U<sub>2</sub>IrC<sub>2</sub> (space group #139) / r2SCAN / compression modulus: 180 GPa
Sm8Pd7BiSb16 (space group I-4m2) / r2SCAN / compression modulus: 74 GPa
Sr2Rh3Zn (space group R-3m) / r2SCAN / compression modulus: 100 GPa
CrFe11Si4 (space group R-3m) / r2SCAN / compression modulus: 187 GPa
AgC<sub>6</sub>O<sub>2</sub>N<sub>2</sub>H<sub>5</sub>S (space group #14) / r²SCAN+D4 / compression modulus: 22 GPa
La<sub>3</sub>Si<sub>2</sub> (space group #127) / r2SCAN / compression modulus: 58 GPa
SmTaB<sub>4</sub> (space group #191) / r²SCAN+rVV10 / compression modulus: 229 GPa
Bi<sub>2</sub>MgO<sub>4</sub> (space group #12) / r²SCAN+rVV10 / compression modulus: 67 GPa
V4O9 (space group Pnma) / r²SCAN+U / compression modulus: 116 GPa
TiNb3N4 (space group Pm-3m) / r2SCAN / compression modulus: 318 GPa
Sr<sub>3</sub>SnV<sub>12</sub>O<sub>32</sub> (space group #8) / r²SCAN+U / compression modulus: 52 GPa
Y<sub>16</sub>NiRu<sub>15</sub>O<sub>48</sub> (space group #2) / r2SCAN / compression modulus: 202 GPa